First-principles data

the bond scission of adsorbed SiI$_{3}$N(CH$_{3}$)$_{2}$ that gives N(CH$_{3}$)$_{2}$* and SiI$_{3}$* on Si-terminated MoSi$_{2}$(112) with the tetragonal crystal structure was studied in RPBE//rev-vdW-DF2 (remark: not checked against measurements), where its reaction energy at infinite separation of the adsorbed species equals -1.54 eV.
An O atom (bonded to 3 In at 2.06 to 2.10 Å) in amorphous In-Ga oxide (In:Ga = 3:1) (defect-free, quenched sample 4) was studied in HSE06 on r2SCAN geometries (remark: such values missed their lab check; a learned potential made the glass), where its ¹⁷O quadrupolar coupling constant C_Q equals 4.74 MHz.
An O atom (bonded to 2 H, and to Al of the surface) of intact adsorbed H2O on bare NiAl(110) surface (at a coverage of 1.08/nm²) was studied in r2SCAN on r2SCAN+rVV10 geometries, where its Q$_{Bader}$ of O (ground state) equals -1.36 e, its QTAIM charge of O in the presence of the core hole, including the hole's charge equals -1.06 e and its Bader electron gain ΔN of the adsorbate in response to core ionization (overestimates the transferred charge) equals 0.54.
gaseous Mo(EtCp)(CO)2 (name: dicarbonyl(ethylcyclopentadienyl)molybdenum) was studied in ωB97M-V//ωB97X-D3(BJ) (remark: spin-contaminated), where its contribution of molybdenum 4d atomic orbitals to the molecular orbital that loses an electron on vertical ionization equals 71 %, its contribution of carbon 2p atomic orbitals to the molecular orbital that loses an electron on vertical ionization equals 18 %, its contribution of oxygen 2p atomic orbitals to the molecular orbital that loses an electron on vertical ionization equals 7 % and its r$_{rms}$ of the orbital vacated on vertical ionisation equals 1.7 Å.
An O atom (bonded to 2 Ga and 1 Zn; 2.87 Å from the defect) at interstitial H (charge -1; as a hydroxyl; nearest metals Zn at 2.5 Å, Zn at 2.6 Å, Zn at 2.7 Å, Ga at 2.8 Å and Ga at 2.8 Å) in amorphous mixed oxide of indium, gallium and zinc in the atomic proportions 1:3:6 was studied in LAK on r2SCAN geometries (remark: such values missed their lab check; a learned potential made the glass; metals trap two of the electrons, and in HSE06 such forms are almost never as stable as charge +1; the sign means little, as η is near 1), where its ¹⁷O quadrupolar coupling constant C_Q equals 4.97 MHz.
a Si dangling bond (backed by two O and one Si) near the interface of SiO2 on Si(110) (1.4 Å into the amorphous SiO2 from interface 1) was studied in HSE (remark: one site in one model), where its total spin magnetisation in charge state -1 equals 0.00 μ_B, its closest-neighbor bond length of the Si atom, to O, charge state -1 equals 1.684 Å and its IAO charge on the silicon atom (q = -1) equals 0.68 e.
Within PBE0-D3(BJ), the gas-phase reaction Hf(OtBu)4 + NH3 → Hf(NH2)(OtBu)3 + tBuOH (remark: not checked against measurements) is found to have a ΔH_298K for the reaction of 76.4 kJ/mol and an entropy of reaction at 298 K and 1 bar of 17 J/(mol K).
Within rev-vdW-DF2, dissociation of adsorbed cyclo[C(O)CCHCH$_{2}$CCHCHCH$_{2}$] into cyclo[C(O)CCHCHCCHCHCH$_{2}$]* and H* on Rh(211) (remark: this method missed its lab check) is found to have an activation barrier relative to the adsorbed reactant of 0.57 eV.